Simulation summary

We ran r2SCAN+rVV10 on UPH (space group P-6m2) (remark: the magnetic order is undecided) and found that its magnetic moment is 0.67 μ_B/atom.

When TiW$_{5}$Tc$_{2}$ (space group Pn$\bar{3}$m, no. 224) is calculated with DFT (r2SCAN), the magnetic moment is 0.00 μ_B/atom.

When RbAu (space group Pm$\bar{3}$m, no. 221) is calculated with HSEsol, the formation energy from the elements is -0.11 eV atom⁻¹.

We ran DFT (r2SCAN) on Rb$_{2}$HgPdF$_{6}$ (space group Fm$\bar{3}$m, no. 225) and found that its formation energy from the elements is -2.14 eV atom⁻¹.

We ran DFT (PBE) on Cs$_{2}$LiGdCl$_{6}$ elpasolite and found that its formation energy from the elements is -2.17 eV atom⁻¹.

We ran DFT (r2SCAN) on Ba$_{2}$SrIrO$_{6}$ (space group R$\bar{3}$, no. 148) and found that its magnetic moment is 0.00 μ_B/atom.

We ran DFT (r2SCAN) on Mn3FeGaS6 (space group C2) and found that its calculated density is 3.40 g cm⁻³, its ΔE vs. competing phases is 30 meV per atom and its cohesion energy is 4.07 eV atom⁻¹.

We ran DFT (r2SCAN) on Eu$_{2}$SiS$_{4}$ (space group P2$_{1}$, no. 4) and found that its formation energy from the elements is -1.77 eV atom⁻¹.